DFT results

r2SCAN meta-GGA run on TiW2CrN4 in P-6m2 finished: density of states within about 0.4 eV of the Fermi energy = 0.468 states/eV per atom, total energy with respect to the P3m1 configuration with 9% unlike-atom pairs = -110.7 meV per atom
HSE06 hybrid DFT run on Pt₂NiAgAl₈ in P2/m finished: density of states within about 0.4 eV of the Fermi energy = 0.280 states/eV per atom
rVV10 run on ScSb₂ in P4/nmm finished: density of states within about 0.4 eV of the Fermi energy = 0.593 states/eV per atom
SCAN run on WRuIr₂O₈ in Cmm2 finished: density of states within about 0.4 eV of the Fermi energy = 0.442 states/eV per atom
SCAN run on ZrTa₂Fe₃ in P4/mmm, no spin finished: density of states within about 0.4 eV of the Fermi energy = 0.888 states/eV per atom
HSE06 hybrid DFT run on TaWAl₁₀ in P312 finished: density of states within about 0.4 eV of the Fermi energy = 0.231 states/eV per atom, shear modulus (VRH average) = 99.95 GPa, Young's modulus E in the Hill approximation = 237.9 GPa, C11 = 250.1 GPa, C12 = 63.78 GPa, C13 = 61.85 GPa
HISS run on FePd8Cu2 in C2/m, +2% biaxial strain in the (001) plane finished: density of states within about 0.4 eV of the Fermi energy = 0.354 states/eV per atom, spin polarization ratio near the Fermi energy = -49.79 %, highest spin moment of any atom = 3.659 μB
r2SCAN meta-GGA run on LuCo₃CuC in P6/mmm, on the lattice of LaCo3CuC finished: density of states within about 0.4 eV of the Fermi energy = 0.902 states/eV per atom
rev-vdW-DF2 run on HfZr3Se6Te2 in P3m1 finished: density of states within about 0.4 eV of the Fermi energy = 0.245 states/eV per atom
r2SCAN meta-GGA run on MoPd₅Te in P4/mmm, on the lattice of CrPd5Te finished: density of states within about 0.4 eV of the Fermi energy = 1.004 states/eV per atom
OFR2 run on ZrTaSiSn in P3m1 finished: density of states within about 0.4 eV of the Fermi energy = 0.498 states/eV per atom
DFT-LDA run on AgFe₂SbTe₄ in Fmm2 (remark: not the ground state) finished: density of states within about 0.4 eV of the Fermi energy = 1.142 states/eV per atom, spin polarization ratio near the Fermi energy = -58.29 %, highest spin moment of any atom = 2.849 μB
rev-vdW-DF2 run on AsS in Cmc21, at 4.5 GPa finished: density of states within about 0.4 eV of the Fermi energy = 0.333 states/eV per atom, enthalpy difference with respect to the C2/c structure = 134.4 meV per atom
HSE06 hybrid DFT run on HfRuGe in Pnma, -1% biaxial strain in the (100) plane finished: density of states within about 0.4 eV of the Fermi energy = 0.200 states/eV per atom
DFT-LDA run on La in I4/mmm finished: density of states within about 0.4 eV of the Fermi energy = 1.587 states/eV per atom, highest phonon frequency at q = 0 for the cell used in the calculation = 103.6 cm⁻¹
mBEEF run on NbSn₄S₈Se₂ in P3m1 finished: density of states within about 0.4 eV of the Fermi energy = 0.148 states/eV per atom
vdW-DF-cx run on Cu₉Zn₂ in C2/m finished: density of states within about 0.4 eV of the Fermi energy = 0.285 states/eV per atom
HSE06 hybrid DFT run on Ga₂BNAs₂ in P3m1 finished: density of states within about 0.4 eV of the Fermi energy = 0.044 states/eV per atom
HSE06 hybrid DFT run on NiAgCu6 in Pmm2 finished: density of states within about 0.4 eV of the Fermi energy = 0.294 states/eV per atom
r2SCAN-L run on AsO₂ in Pmna finished: density of states within about 0.4 eV of the Fermi energy = 0.026 states/eV per atom
AM05 run on ordered Hf₀.₅Ti₀.₅TaO₄ in P2/m, at 7.5 GPa finished: density of states within about 0.4 eV of the Fermi energy = 0.418 states/eV per atom, spin polarization ratio near the Fermi energy = 37.19 %, highest spin moment of any atom = 0.756 μB
r2SCAN meta-GGA run on Mn₄SnSe₈ in R3̄m, no spin finished: density of states within about 0.4 eV of the Fermi energy = 1.527 states/eV per atom, E − E_FM (FM-initialized reference) = 1974 meV per Mn atom
DFT-LDA run on ordered Ti₀.₈Zr₀.₂Se₂ in P3̄m1 finished: density of states within about 0.4 eV of the Fermi energy = 0.395 states/eV per atom
GGA-PBEsol run on Mn₃Fe₃PdNi in Cmcm, at 3 GPa finished: density of states within about 0.4 eV of the Fermi energy = 1.148 states/eV per atom, spin polarization ratio near the Fermi energy = 15.14 %, highest spin moment of any atom = 2.881 μB
BEEF-vdW run on Ta₈Ru₃Mg in P4/mmm finished: density of states within about 0.4 eV of the Fermi energy = 0.858 states/eV per atom
r2SCAN meta-GGA run on Ni₃Ag₆InSb in Cm, +0.5% uniaxial strain along [010] finished: density of states within about 0.4 eV of the Fermi energy = 0.488 states/eV per atom
optPBE-vdW run on Co3GeTe4 in I-42m, spins ferromagnetic finished: density of states within about 0.4 eV of the Fermi energy = 1.070 states/eV per atom, spin polarization ratio near the Fermi energy = -46.33 %, highest spin moment of any atom = 1.556 μB
GGA-PBEsol run on Ti5As3 in P63/mcm finished: density of states within about 0.4 eV of the Fermi energy = 0.912 states/eV per atom
r2SCAN+SOC run on Hf3Ta4TiSi4 in Amm2, +2% biaxial strain in the (001) plane finished: density of states within about 0.4 eV of the Fermi energy = 0.517 states/eV per atom
GAM run on La3Ni2O6 in I4/mmm, +1.2% biaxial strain in the (001) plane finished: density of states within about 0.4 eV of the Fermi energy = 0.688 states/eV per atom
rev-vdW-DF2 run on GaAs₅ in Cc, at 6 GPa finished: density of states within about 0.4 eV of the Fermi energy = 0.336 states/eV per atom
DFT-LDA run on NbPt₄Se₈Te₂ in P3m1, +1.6% biaxial strain in the (0001) plane finished: density of states within about 0.4 eV of the Fermi energy = 0.381 states/eV per atom